First-principles data

| formula | space group | case | theory | remark | result |
|---|---|---|---|---|---|
| RuAl (ruthenium aluminide) | Pm-3m | fully relaxed (123)[-1-11] shear deformation | DFT-r2SCAN | not checked against measurements; approximate; only a few wavevectors were tested | σ<sub>true</sub> at first loss of stability (by phonon softening) 16.3 GPa; engineering shear strain at which the crystal first becomes unstable 19.3 % |
| Ir (iridium) | Fm-3m | fully relaxed (111)[11-2] shear deformation | DFT-r2SCAN | not checked against measurements; approximate; only a few wavevectors were tested | σ<sub>true</sub> at first loss of stability (by phonon softening) 18.3 GPa; engineering shear strain at which the crystal first becomes unstable 11.0 % |
| MoSi<sub>2</sub> (molybdenum disilicide) | I4/mmm | C11b structure, uniaxial strain perpendicular to (110), in-plane lattice parameters fixed | DFT-r2SCAN | not checked against measurements; approximate; only a few wavevectors were tested | σ<sub>true</sub> at first loss of stability (by phonon softening) 32.7 GPa; tensile engineering strain at first instability 11.0 % |
| WSi<sub>2</sub> (tungsten disilicide) | I4/mmm | C11b structure, uniaxial strain perpendicular to (110), in-plane lattice parameters fixed | DFT-r2SCAN | not checked against measurements; approximate; only a few wavevectors were tested | σ<sub>true</sub> at first loss of stability (by phonon softening) 35.1 GPa; tensile engineering strain at first instability 11.2 % |
| Rh (metallic rhodium) | Fm-3m | fully relaxed (110)[001] shear deformation | DFT-r2SCAN | not checked against measurements; run without spin, though a magnetic state lies lower at the highest stress; approximate; only a few wavevectors were tested | σ<sub>true</sub> at first loss of stability (by phonon softening) 23.6 GPa; engineering shear strain at which the crystal first becomes unstable 13.6 % |
| C | Fd-3m | in shear on (001) along [110], other stresses relaxed | DFT-r2SCAN | not checked against measurements; approximate; only a few wavevectors were tested | σ<sub>true</sub> at first loss of stability (elastic instability) 92.8 GPa; engineering shear strain at which the crystal first becomes unstable 20.5 % |
| LiTaO<sub>3</sub> (lithium tantalate) | R3c | structure type LiNbO<sub>3</sub>, tensile axis ∥ [10-11], other σ<sub>ij</sub> = 0 | DFT-r2SCAN | not checked against measurements; approximate; only a few wavevectors were tested | σ<sub>true</sub> at first loss of stability (elastic instability) 14.2 GPa; tensile engineering strain at first instability 12.5 % |
| Ta | Im-3m | in uniaxial strain normal to (100), lateral lattice held | DFT-r2SCAN | not checked against measurements; approximate; only a few wavevectors were tested | σ<sub>true</sub> at first loss of stability (elastic instability) 28.8 GPa; tensile engineering strain at first instability 18.7 % |
| Mo (molybdenum) | Im-3m | uniaxial deformation normal to the (111) planes, Poisson effect suppressed | DFT-r2SCAN | not checked against measurements; approximate; only a few wavevectors were tested | σ<sub>true</sub> at first loss of stability (by phonon softening) 34.9 GPa; tensile engineering strain at first instability 14.8 % |
| InP (indium(III) phosphide) | F-43m | under uniaxial compression along [110], all other stress components relaxed | DFT-r2SCAN | not checked against measurements; approximate; only a few wavevectors were tested | σ<sub>true</sub> at first loss of stability (elastic instability) 15.3 GPa; compressive engineering strain at first instability 12.9 % |
| Cu (copper) | Fm-3m | [100] tensile test under a steady hydrostatic tensile preload of 2 GPa, otherwise free to deform, stress and strain zeroed after preloading | DFT-r2SCAN | not checked against measurements; approximate; only a few wavevectors were tested | σ<sub>true</sub> at first loss of stability (elastic instability) 10.0 GPa; tensile engineering strain at first instability 10.0 % |
| Ga<sub>2</sub>O<sub>3</sub> (gallia) | C2/m | β-Ga2O3 structure type with b < c < a and β = 104°, under (100) biaxial tension, equal in-plane strains, zero out-of-plane normal stress | DFT-r2SCAN | not checked against measurements; approximate; only a few wavevectors were tested | σ<sub>true</sub> at first loss of stability (elastic instability) 13.9 GPa; nominal biaxial strain at the first lattice instability 6.7 % |